Simulation summary

[DFT-r2SCAN] ordered Na1.5Li0.5RuO3 [C2/m, No. 12]: volume = 11 Å^3/atom
[DFT-r2SCAN] AuNb2Ta [P4mm, No. 99]: volume = 18 Å^3/atom
[DFT-r2SCAN] AlZn2Fe [I-4m2, No. 119]: volume = 13 Å^3/atom
[DFT-r2SCAN] potassium hexafluoroiodate (KIF6) [R-3, No. 148]: volume = 16 Å^3/atom